Simulation summary

At the hybrid DFT (HSE06) level, Co_Si in beta-carborundum (3C polytype, charge 0, spin 1/2, about Cs symmetry, nucleus: Co with 4 C at 1.93 to 1.94 Å, part of the defect and with the most spin) (remark: transition-metal guests' couplings missed their lab check; the orbital term is left out, and may be large) shows a one-third of the trace of the ⁵⁹Co hyperfine tensor of -62.9 MHz and an axial hyperfine interaction constant b for Co-59 (A∥ = a + 2b) of 123 MHz.